FeMnNi2P2 (Pmn2_1, No. 31) (+2% uniaxial strain along [100]) was studied in GGA-PBE, where its cell volume per atom equals 11.2 Å^3/atom.